Q: What does PBE0-D3(BJ)//ωB97X-D3(BJ) give for the gas-phase ion-pair formation e⁻ + AuMe(PMe3) → Au(PMe3)⁺ + CH3⁻ + e⁻ (remark: not checked against measurements)?
A: The thermochemical threshold energy at 0 K is 8.83 eV.

Q: What does HSE06 ΔSCF on r²SCAN geometries give for the F_O-V_N associate in sinoite (disilicon dinitride oxide) (charge -2, atom: N with 3 Si at 1.68 to 1.91 Å, 2.5 Å from the defect) (remark: such values missed their lab check)?
A: The core-level N 1s binding-energy shift (relative to the perfect crystal) is -2.31 eV.

Task: estimate the r²SCAN molecular dynamics result for one impact of a neutral 25 eV Ar atom on initially clean buckled-dimer Si(100)-p(2×2) with 10.2 Cl atoms added per nm² (incident along the normal, aimed at a point 0.1 Å from the highest atom, which is Cl, on a line that passes 0.10 Å from Cl 1.0 Å above the top and 1.68 Å from Si at the top, slab at 0 K, depths below the host's highest atom, negative above it) (remark: one trajectory, not a mean).
Answer: kinetic energy of the slab (at 463 fs) 7.64 eV and kinetic energy of the slab (at 505 fs) 7.53 eV

Q: What does HSE06-D3(BJ)//r²SCAN+rVV10 give for the etch step (*Si)SiCl3 + Cl(g) → *Si• + SiCl4(g) (Cl• breaking the last Si-Si back bond; once the site has reacted with 2 Cl2) on Cl-terminated Si₀.₅Ge₀.₅(100)-(2×1) surface with one Cl per dimer atom (1.22 nm² cell) (remark: not checked against measurements; includes the strain of a crowded layer; one random arrangement of the alloy; other bonds change too; without the halogen atom's spin-orbit coupling)?
A: The reaction energy (from the separated reactants to the separated products) is -3.97 eV and the reaction energy (from the separated reactants to the adsorbed products, before desorption) is -4.37 eV.

Q: What does r²SCAN with HSE06 band edges give for H on O's site in rhombohedral BaTiO3 [R3m] (with the pure elements as reservoirs) (remark: not checked against measurements)?
A: The formation energy with Fermi level in mid gap is 2.96 eV and the most stable charge with Fermi level in mid gap is 1 e.

Task: estimate the HSE06 on r²SCAN geometries result for an O atom (bonded to 3 In; 2.74 Å from the defect) at interstitial H (charge -1; as H on metal; nearest metals In at 1.8 Å, In at 1.9 Å, Zn at 2.8 Å, Zn at 3.0 Å and Zn at 3.3 Å) in low-density amorphous structure of InGaZnO₄ at 5.24 grams per cubic centimetre (remark: such values missed their lab check; a learned potential made the glass; usually not the lowest form at this charge; includes a lasting rearrangement of the glass).
Answer: quadrupole coupling C_Q of ¹⁷O 5.21 MHz

Task: estimate the r²SCAN+rVV10 result for an antiparallel bilayer of CdI2-type ZnCl2 on H-MoTe2 in AbA CbA stacking (sites lettered from the bottom, anions in capitals, strained to a common lattice) (remark: not checked against measurements).
Answer: valence band maximum relative to the vacuum above (at K) -4.924 eV, share of the valence band maximum on layer 1 from the bottom 100 %, share of the valence band maximum on layer 2 from the bottom 0.00 %, conduction band minimum relative to the vacuum above (at K) -3.733 eV, share of the conduction band minimum on layer 1 from the bottom 100 % and share of the conduction band minimum on layer 2 from the bottom 0.00 %

Q: What does harmonic transition-state theory on rev-vdW-DF2 give for CH₃NHC* dissociation to CH₂NHC* + H* on Ni-terminated δ-Ni₂Si(100) (cell axes ordered b < a < c) (remark: this method missed its lab check on barriers)?
A: The log10 of the forward rate constant in s⁻¹ (200 °C) is 3.4, the log10 of the forward rate constant in s⁻¹ (300 °C) is 5.0, the log10 of the forward rate constant in s⁻¹ (400 °C) is 6.2 and the log10 of the backward rate constant in s⁻¹ (300 °C, per site at unit coverages) is 9.7.

Q: What does PBE0-D3(BJ) give for the gas-phase reaction HfCp2(OtBu)2 → HfCp2(OH)(OtBu) + Me2C=CH2?
A: The magnitude of the transition state's imaginary frequency is 1707 cm-1, the C-H distance in the transition state (breaking bond) is 1.298 Å, the O-C distance in the transition state (breaking bond) is 2.046 Å and the O-H distance in the transition state (forming bond) is 1.341 Å.

Task: estimate the HSE06 on r²SCAN+rVV10 geometries result for antipolar orthorhombic (Pbca) ZrO2 with Ge on 12.5% of the cation sites, with the dopants filling adjacent cation planes in turn, normal to the polar phase's a axis (stress-free, Zr28Ge4O64 cell) (remark: not checked against measurements).
Answer: highest filled level relative to the polar Pca21 phase's (aligned at the anions) 0.20 eV and lowest empty level relative to the polar Pca21 phase's (aligned at the anions) -0.23 eV

Task: estimate the HISS result for interstitial H near the interface of Al2O3 on Al0.25Ga0.75N(0001) (4.6 Å into the Al0.25Ga0.75N from interface 1, the Ga face, (0001), of Al0.25Ga0.75N against Al2O3, bonded to 1 N at charge +1, bonded to 1 Al + 2 Ga at charge -1) (remark: one site in one model; a metastable level in HSE06; the H stays a proton, with its electrons on the stack's own atoms; its depth differs with its charge; the same calculation in HSE06 missed its lab check).
Answer: transition level above valence band of Al0.25Ga0.75N (0/-1) 2.54 eV

Q: What does ωB97M-V//ωB97X-D3(BJ) give for the dissociation of an isolated TiHCl₂ molecule into TiCl₂ and H⁻ upon capture of a free electron (remark: not checked against measurements)?
A: The thermochemical threshold energy at 0 K is 1.65 eV.

Task: estimate the rev-vdW-DF2 result for the reaction PF2* → PF* + F* on Rh(111).
Answer: P-F distance in the transition state (breaking bond) 2.16 Å, magnitude of the transition state's imaginary frequency (rigid slab) 210 cm-1, net Bader charge on the adsorbate in the transition state -0.22 e and zero-point correction to the forward barrier -0.04 eV

Q: What does r²SCAN with a full core hole give for an O atom (neighbours Ga at 1.89 Å (which has 4 O), Zn at 1.91 Å (4 O), In at 2.13 Å (5 O); 2.3 Å from the defect) at an O vacancy (charge +2; the missing O was bonded to 1 In, 1 Ga and 1 Zn; nearest metals In at 2.3 Å, Zn at 2.5 Å, Ga at 2.7 Å, In at 3.4 Å and In at 3.5 Å) in amorphous indium gallium zinc oxide with an atomic ratio of In:Ga:Zn = 1:1:4 (1 eV broadening, energy scale calibrated to ZnO's measured peak) (remark: such values missed their lab check; a learned potential made the glass)?
A: The onset of the O K-edge absorption (where the cross-section reaches 0.25 Mb) is 531.63 eV, the centroid of the O K-edge absorption (over 528 to 548 eV) is 538.62 eV, the peak energy of the O K-edge absorption (1st of 3 peaks) is 534.3 eV, the peak energy of the O K-edge absorption (2nd of 3 peaks) is 536.6 eV and the peak energy of the O K-edge absorption (3rd of 3 peaks) is 544.6 eV.

Q: What does DD-r²SCAN give for the point defect V_Zr in ordered Hf₀.₅Zr₀.₅O₂ [Pc] (net spin 1 μB at charge -3 and 0 μB at charge -4, in a metastable form at charge -4) (remark: one charge is never the lowest (negative U); such values missed their lab check)?
A: The emission width at 0 K (electron capture at charge -3) is 0.61 eV.

Q: What does transition-state theory on optB88-vdW//r²SCAN+rVV10 give for the reaction [C4H9S]* + MoOCl4 → Cl* + [C4H9S]MoOCl3 at a full inhibitor layer of butanethiol (bound by BuSH → C4H9S* + ½ H2; 5.6 per nm²) on clean TiN(100) (1.78 nm² cell, gas at 10 Pa) (remark: not checked against measurements; from a constrained structure, not a true saddle; in the adsorbed product the ligand only bridges to the surface; other bonds change too; the products lie above the transition state; the reference layer relaxed to a lower form; the top may be a constrained point on the way into the layer; with estimated vibrations)?
A: The log10 of the reverse rate constant in s⁻¹ (400 °C) is 5.9.